crystal & space group & case & method & remark & result \\
\hline
Li2FeP2S6 & P312 & - & r2SCAN+rVV10 & - & largest spin moment on one atom 3.470 μB \\
O3-sodium chromite & R-3m & ε_[1-100] = -1%, uniaxial & LDA & not the ground state & largest spin moment on one atom 2.997 μB; energy relative to the unstrained cell 0.879 meV/atom; uniaxial stress, positive in tension -2.899 GPa \\